Computed values

[r2SCAN] Hf-Ni compound Hf2Ni (I4/mcm): rms displacement along one axis at 0 K (Hf) = 0.033 Å, rms displacement along one axis at 0 K (Ni) = 0.043 Å
[r2SCAN] Ru4Si3 (Pnma): rms displacement along one axis at 0 K (Ru) = 0.032 Å, rms displacement along one axis at 0 K (Si) = 0.048 Å
[r2SCAN] YAg3P2S8 (C2/c): rms displacement along one axis at 0 K (Ag) = 0.053 Å, rms displacement along one axis at 0 K (Y) = 0.043 Å, rms displacement along one axis at 0 K (P) = 0.048 Å, rms displacement along one axis at 0 K (S) = 0.057 Å
[r2SCAN] dysprosium copper tin selenide (Dy3CuSnSe7) (P63): rms displacement along one axis at 0 K (Dy) = 0.039 Å, rms displacement along one axis at 0 K (Cu) = 0.055 Å, rms displacement along one axis at 0 K (Sn) = 0.038 Å, rms displacement along one axis at 0 K (Se) = 0.044 Å
[r2SCAN] barium dititanate (Pnma): rms displacement along one axis at 0 K (Ba) = 0.038 Å, rms displacement along one axis at 0 K (Ti) = 0.039 Å, rms displacement along one axis at 0 K (O) = 0.058 Å
[r2SCAN+U] SrMnSeO6 (P312): rms displacement along one axis at 0 K (Sr) = 0.040 Å, rms displacement along one axis at 0 K (Mn) = 0.035 Å, rms displacement along one axis at 0 K (Se) = 0.032 Å, rms displacement along one axis at 0 K (O) = 0.054 Å
[r2SCAN] Sr5Ge2N6 (C2/c): rms displacement along one axis at 0 K (Sr) = 0.044 Å, rms displacement along one axis at 0 K (Ge) = 0.036 Å, rms displacement along one axis at 0 K (N) = 0.061 Å
[r2SCAN] γ-zinc phosphate: rms displacement along one axis at 0 K (Zn) = 0.045 Å, rms displacement along one axis at 0 K (P) = 0.041 Å, rms displacement along one axis at 0 K (O) = 0.060 Å
[r2SCAN] CuO (I4/m): rms displacement along one axis at 0 K (Cu) = 0.041 Å, rms displacement along one axis at 0 K (O) = 0.055 Å
[r2SCAN] Nd2AlO3N (I4mm): rms displacement along one axis at 0 K (Nd) = 0.031 Å, rms displacement along one axis at 0 K (Al) = 0.043 Å, rms displacement along one axis at 0 K (O) = 0.055 Å, rms displacement along one axis at 0 K (N) = 0.056 Å
[r2SCAN+U] monoclinic Li2Co(SO4)2: rms displacement along one axis at 0 K (Li) = 0.085 Å, rms displacement along one axis at 0 K (Co) = 0.043 Å, rms displacement along one axis at 0 K (S) = 0.042 Å, rms displacement along one axis at 0 K (O) = 0.061 Å
[r2SCAN] tau-V2Co21B6: rms displacement along one axis at 0 K (V) = 0.041 Å, rms displacement along one axis at 0 K (Co) = 0.038 Å, rms displacement along one axis at 0 K (B) = 0.057 Å